First-principles data

RPBE//r²SCAN+rVV10 run on pristine Ti(0001) surface, reaction H2O → OH* + H* (dissociative adsorption), 1.19 nm² supercell (remark: r2SCAN+rVV10 missed its lab check on barriers; its electronic state is in doubt; r2SCAN+rVV10's magnetism here may be an artefact) finished: energy barrier measured from the adsorbed state = 0.27 eV, saddle-point energy relative to the separated reactants = -0.10 eV, ΔE‡_rev = 2.60 eV
GGA-PBEsol run on wz-GaN:Zn,Hf with 8.33% Zn and 8.33% Hf as percentages of all cation sites, (0001) film, equibiaxial strain +2%, one SQS realization, cell contents Ga40Zn4Hf4N48 (remark: not checked against measurements) finished: clamped static relative permittivity perpendicular to the c axis = 11.42, static dielectric tensor component ε33 at fixed strain = 14.31
r²SCAN run on ZrSi2 (Cmcm), free-standing 0.48 nm thick (110) film, 8 atomic layers, both faces Si-terminated and cut 0.37 Å above the next Si layer (remark: partly reconstructed from the ideal cut) finished: geometry-optimised interlayer separation (layers 1 and 2 from the top) = 0.156 angstrom, geometry-optimised interlayer separation (layers 2 and 3 from the top) = 2.174 angstrom, optimized spacing between atomic layers 3 and 4 counted from the top surface (negative since the layers have crossed) = -0.837 angstrom
r²SCAN+rVV10 run on acetic acid adsorbed on AlN(10-10), with one OH on each top Al and one H on each top N, undissociated, 1.08 molecules/nm² (remark: the surface is metastable, as it has a lower form) finished: sum of the net atomic Bader charges over the adsorbate = -0.04 e, shift in the local vacuum level above the surface upon adsorption = -0.14 eV
r²SCAN on HSE06 geometries run on m-zirconia, pair made of Cl substituting for O and Nb substituting for Zr, charge +1, spin 1/2, on the O site with 3 Zr at a mean 2.09 Å, about C1 symmetry, nucleus: Zr with 7 O at 2.04 to 2.26 Å, 3.35 Å from the atom with the most spin (remark: hardly checked against measurements for such a metal; the isotropic part is numerically unsure by about 3 MHz; the isotropic part lacks core polarization; in a test radical the isotropic part was over 25% off the all-electron value) finished: isotropic ⁹¹Zr HFCC = -10.4 MHz
r²SCAN+rVV10 run on La2Hf2O7 (amorphous), reaction La-O + NH3 → La-NH2 + H-O of one molecule with one La-O bond, at one 2.43 Å bond picked for a low transition state, with the attacked La bonded to 5 O, and the leaving O to 1 Hf and 2 La at angles of 118° and 129° to the bond, with the molecule beside it, before it reacts (remark: a learned potential made the glass; other bonds change too) finished: r(La_attacked–O_leaving) = 2.55 angstrom, La···N separation of the attacked centre and the guest molecule's N = 2.92 angstrom, d(N_molecule–H_transferred) = 1.04 angstrom, distance between the leaving-group oxygen and the transferring hydrogen = 1.76 angstrom
HSE run on rutile SnO2 (P42/mnm), C on O's site, net spin 1 μB at charge +5 and 0 μB at charge +4, in a metastable form at charge +4 (remark: it has rearranged away from the named sites; one charge is never the lowest (negative U); the same atoms are lower as another defect; an unsure charge correction) finished: ε(+5/+4) − Ev = 1.31 eV, Ec − ε(+5/+4) = 1.55 eV
LAK on r²SCAN geometries run on amorphous indium-gallium oxide (1:1 In:Ga), O atom (bonded to 2 In and 1 Ga; 2.83 Å from the defect) at an O vacancy holding two H (charge +2; as one H on metal and a hydroxyl; the missing O was bonded to 3 In and 1 Ga; nearest metals In at 2.0 Å, In at 2.2 Å, Ga at 2.4 Å, In at 2.8 Å and In at 3.8 Å) (remark: such values missed their lab check; a learned potential made the glass) finished: C_Q(¹⁷O) = 4.88 MHz
rev-vdW-DF2//r²SCAN+rVV10 run on InMe3 adsorbed on bare zinc-blende ZnS(110), coverage 0.82 per nm², intact (remark: the same calculation in r2SCAN+rVV10 missed its lab check) finished: adsorption energy, negative when adsorption is favourable = -0.87 eV
ωB97X-D3(BJ) run on prereaction complex for the ligand exchange WOF4(g) + SiCl(CH3)3(g) → WOClF3(g) + SiF(CH3)3(g), spin-zero state finished: Si-F internuclear distance for the bond formed in going from reactants to products = 3.34 angstrom, Mayer bond order of the Si–F bond formed in the reaction = 0.00
r²SCAN+rVV10 run on bare monoclinic HfO2(001), Zr atom (bonded to 4 Cl, and to 2 O of the surface) of intact adsorbed ZrCl4, coverage 0.95 per nm² (remark: the surface is metastable, as it has a lower form; partly dissociated, with a bond stretched by over 18%; a bond of the surface opens) finished: Zr-Cl bond length (min) = 2.37 angstrom, longest Zr–Cl bond = 2.76 angstrom, distance from Zr to the nearest surface O atom = 2.00 angstrom, length of the longest bond from zirconium to surface oxygen = 2.01 angstrom, height above the topmost non-hydrogen atom of the adsorbate-free surface = 1.5 angstrom
optB88-vdW//rev-vdW-DF2 run on reaction Ir(EtCp)(chd)* → Ir(cyclo[C(CHCH3)CHCHCHCH])(chd)* + H* on Ir(211) precovered with 7.7 CO per nm², 1.82 nm² cell, chd: 1,3-cyclohexadiene (remark: the same calculation in rev-vdW-DF2 missed its lab check on clean surfaces' barriers; the barrier may be far too high, as the path may not begin at the reactant's lowest pose; the clean surface's value is doubtful; it binds differently on the clean surface) finished: change in apparent activation energy relative to the clean surface, both measured from the gas phase = 3.78 eV
r²SCAN+rVV10 run on InGaZnO4 (amorphous), reaction Zn-O + H2 → Zn-H + H-O of one molecule with one Zn-O bond, for one 1.97 Å Zn–O bond chosen for a low-energy transition state, attacked Zn bonded to 4 O, leaving O bonded to 2 Zn and 2 In at 84°, 113° and 166° to that bond (remark: this method missed its lab check on reaction energies; a learned potential made the glass; other bonds change too; the search is unsure in glasses with a metal; reducing the cations instead may be far more favourable) finished: Gibbs energy of reaction ΔrG (25 °C, all partial pressures 1 bar) = 0.75 eV, Gibbs energy of reaction ΔrG (400 °C, all partial pressures 1 bar) = 1.26 eV, Gibbs energy of reaction ΔrG (900 °C, all partial pressures 1 bar) = 1.94 eV
harmonic transition-state theory on optB88-vdW//rev-vdW-DF2 run on Mo(N(CH3)2)4* dissociation to Mo(CH3NCH2)(N(CH3)2)3* + H* on the Mo(321) slab with a pre-existing Si adlayer of 5.4 atoms per nm², supercell area of 1.67 nm² (remark: the same calculation in rev-vdW-DF2 missed its lab check on clean surfaces' barriers; may be too fast, as any rise to the separated fragments isn't counted) finished: log₁₀ of the forward rate constant kf (s⁻¹) at 200 °C = 7.6, log₁₀ of the forward rate constant kf (s⁻¹) at 300 °C = 8.6, log₁₀ of the forward rate constant kf (s⁻¹) at 400 °C = 9.3, log10 of the fraction of gas-phase collisions with the surface that lead to reaction at 300 °C = 0.0
r²SCAN run on N(Si)2(Ga) dangling-bond defect near the interfaces of Si3N4 with the polar faces of Al0.25Ga0.75N, 1.5 Å into the amorphous Si3N4 from interface 1, the metal face, (0001), of Al0.25Ga0.75N against Si3N4, total charge 0, reaction: N-H → bare N + H on a nearby anion (remark: one path at one site in one model; not checked against measurements) finished: activation energy of the forward reaction = 0.35 eV, energy of the transition state relative to the final state = 0.25 eV, EFS − EIS = 0.10 eV
r²SCAN run on amorphous In-Zn oxide (In:Zn = 1:2), 11 non-hydroxyl O atoms (those within 4 Å of the defect) at interstitial H (charge -1; as a hydroxyl; nearest metals In at 2.5 Å, In at 2.6 Å, In at 2.8 Å, In at 2.9 Å and In at 3.3 Å) (remark: not checked against measurements; a learned potential made the glass; metals trap two of the electrons, and in HSE06 such forms are almost never as stable as charge +1; includes a lasting rearrangement of the glass; without the cell's charged background, about 0.2 eV higher per unit of positive charge) finished: average initial-state O 1s core-level binding energy shift relative to the same atoms in the defect-free structure = 0.07 eV
rev-vdW-DF2 run on 4-atom Fe cluster on the β-Si3N4(10-10) surface with NH2 and NH groups at 4.5 and 4.5 per nm², respectively, lowest-energy structure found, unreacted with the surface (remark: the same calculation in r2SCAN+rVV10 missed its lab check; may include a change of the surface itself; an atom lies within the surface; rests on an intact structure that is metastable against reacting with the surface) finished: per-atom dissociation energy of the supported cluster into isolated adatoms = 1.72 eV, binding energy of one atom to the rest of the adsorbed cluster, relative to an isolated adatom (positive if bound) = 2.73 eV
transition-state theory on r²SCAN+rVV10 with PBEsol's prefactor run on Si/Rh(110) (single adatom) (remark: this method missed its lab check on barriers; the slab's magnetism may be an artefact; the prefactor is assumed, and may be tenfold off) finished: atomic exchange rate per path, adatom with surface atom, at 25 °C = 51000 s⁻¹, atomic exchange rate per path, adatom with surface atom, at 100 °C = 1.9e+06 s⁻¹, atomic exchange rate per path, adatom with surface atom, at 250 °C = 1.1e+08 s⁻¹, atomic exchange rate per path, adatom with surface atom, at 400 °C = 1.1e+09 s⁻¹
GGA-PBEsol run on substitutional Si–V_Rh pair diffusion along the Σ3 (112)[1-10] symmetric tilt grain boundary in CsCl-type RhAl (remark: not checked against measurements; the defect's lowest form includes an antisite, and might come apart) finished: defect segregation energy with respect to bulk RhAl (negative = bound) = -1.62 eV
PBEsol on HSE06 geometries run on α-quartz silica (P3221), pair made of Sn substituting for Si and Sn substituting for Si, charge -1, spin 1/2, about C1 symmetry, nucleus: Sn with 4 O at 1.93 to 1.97 Å, part of the defect, 1.97 Å from the atom with the most spin (remark: a lower, rearranged state exists; the isotropic part lacks core polarization) finished: isotropic ¹¹⁹Sn hyperfine coupling constant A_iso = -2688 MHz, ¹¹⁹Sn dipolar hyperfine coupling T (A∥ = a_iso + 2T) = -51.1 MHz
r²SCAN ΔSCF on r²SCAN+rVV10 geometries run on bare β-Ga2O3(010), O atom (in C4H10AlO; bonded to C and Al, and to Ga of the surface) of reacted AlMe2(OiPr) (split into C4H10AlO (on Ga and O) and CH3 (on Ga)), coverage 0.73 per nm² (remark: not checked against measurements; the surface is metastable, as it has a lower form; other products may be lower) finished: O 1s binding energy shift relative to O bonded to C and Al in gas-phase AlMe2(OiPr) = 0.55 eV, initial-state part of the O 1s shift (relative to O bonded to C and Al in gaseous AlMe2(OiPr)) = 1.95 eV, final-state (screening) part of the O 1s shift (relative to O bonded to C and Al in gaseous AlMe2(OiPr)) = -1.40 eV
r²SCAN with a full core hole run on non-crystalline In–Ga–Zn oxide with [In]:[Ga]:[Zn] = 3:1:1, mean spectrum of 8 random O atoms, sample 6, generated by quenching, no defect introduced, smeared by 1 eV, energy axis anchored to the peak position measured for ZnO (remark: such values missed their lab check; a learned potential made the glass) finished: photon energy at which the O K-edge absorption cross section first reaches 0.25 Mb = 531.84 eV, O K-edge absorption centroid position in the 528–548 eV window = 538.41 eV, oxygen K-edge absorption peak energy (1st of 2 peaks) = 533.8 eV, O K-edge absorption peak energy (2nd of 2 peaks) = 538.3 eV
PW6B95-D3(BJ)//ωB97X-D3(BJ) run on prereaction complex for gas-phase formation of Ta(PH2)I4 and HI from TaI5 and PH3 by protonolysis, spin-zero state (remark: not checked against measurements) finished: enthalpy minus the summed enthalpies of the isolated reactants, all at 298 K = -79.4 kJ mol⁻¹
RPBE//r²SCAN+rVV10 run on (2×1) Ge(100) with one iodine atom chemisorbed on each atom of the surface dimers, etch step (*Ge)2(*GeI)GeI + H2O(g) → (*Ge)2(*GeI)Ge(OH) + HI(g) (H2O replacing I), cell area 1.28 nm² (remark: r2SCAN+rVV10 missed its lab check on barriers) finished: activation energy Ea with respect to the adsorbed reactant state = 0.93 eV, relative TS energy (separated reactants = 0) = 1.27 eV, energy barrier for the back reaction from the adsorbed product complex = 0.90 eV, effective activation energy Ea,eff (largest rise from any state to any subsequent state, desorption included) = 1.27 eV